•N≡Si2Ga dangling bond with an added F, near the interface of Si₃N₄ on polar-face GaN, Si₃N₄/GaN interface #1 (Ga-polar, (0001)), 1.1 Å on the amorphous Si₃N₄ side; HISS (remark: one site in one model; the glass itself may hold the carrier; a lower structure may be missing; the passivant doesn't stay bonded at the defect; the defect moves or rebonds away from this site; a nearby site is lower; a lower state of another sort isn't counted; the same calculation in HSE06 missed its lab check); 0/-1 CTL relative to the GaN VBM 0.97 eV
H-decorated V_N near the interface between SiO₂ and the polar GaN surfaces, 5.9 Å inside GaN from interface 2, SiO₂/GaN on the (0001̄) N face; r²SCAN (remark: one site in one model; the passivant doesn't stay bonded at the defect; the same calculation in HSE06 missed its lab check); +2/0 CTL relative to the GaN VBM 1.65 eV
V_O–N complex near the Al₂O₃/GaN(0001) interface, Al₂O₃/GaN interface #1 (Ga-polar, (0001)), 0.8 Å on the amorphous Al₂O₃ side; HISS (remark: one site in one model; the same calculation in HSE06 missed its lab check); +1/0 CTL relative to the GaN VBM 1.11 eV; 0/-1 CTL relative to the GaN VBM 1.85 eV
N vacancy decorated with 2 H atoms in the interfacial region of Al₂SiO₅ on GaN(0001), 1.5 Å inside GaN from interface 1, Al₂SiO₅/GaN on the (0001) Ga face; HISS (remark: one site in one model; a metastable level in HSE06; the passivant doesn't stay bonded at the defect; the defect moves or rebonds away from this site; includes a wider rearrangement of the stack; an unsure charge correction; the same calculation in HSE06 missed its lab check); +5/+4 CTL relative to the GaN VBM 2.39 eV